Calculated properties

Task: estimate the collision theory for hard spheres 5 Å across result for the gas-phase reaction Rh(C2H4)(acac) + GeH4 → RhH(C2H4)(GeH3)(acac) (acac: acetylacetonate) (remark: not checked against measurements; no saddle was found, and the real rate may be far lower; may be far slower at low pressure).
Answer: log10 rate constant (upper bound, cm3 molecule-1 s-1, 100 °C, high-P limit) -9.5, log10 rate constant (upper bound, cm3 molecule-1 s-1, 200 °C, high-P limit) -9.5, log10 rate constant (upper bound, cm3 molecule-1 s-1, 300 °C, high-P limit) -9.4 and log10 rate constant (upper bound, cm3 molecule-1 s-1, 400 °C, high-P limit) -9.4

Task: estimate the r²SCAN+rVV10 result for the 2D heterojunction of monolayer HfSe2 and polar α-In2Se3-structured monolayer In2Te3 (2×2 on √3×√3 R30°, polar layer lattice-matched by strain and polarized toward HfSe2, contact on its tetrahedral side) (remark: not checked against measurements; rough, as the gap is nearly or fully closed).
Answer: valence band maximum relative to the vacuum above (at 0.43 of the way from Γ to K in the supercell's folded zone) -5.003 eV, contribution of layer 1 from the bottom to the valence band maximum 100 %, contribution of layer 2 from the bottom to the valence band maximum 0.00 %, vacuum-aligned CBM (top-surface vacuum, supercell Γ) -4.987 eV, fraction of the CBM state localized on layer 1 from the bottom 0.00 % and fraction of the CBM state localized on layer 2 from the bottom 100 %